{"compound": "Mg2TiSiN4", "space_group": "Pm", "method": "N12-SX", "theoretical band gap [eV]": 4.23}
{"compound": "double perovskite NaLa2TaO6", "system": "sheared by +4.5% between the [010] and [001] axes", "method": "hybrid DFT (HSE06)", "theoretical band gap [eV]": 5.66}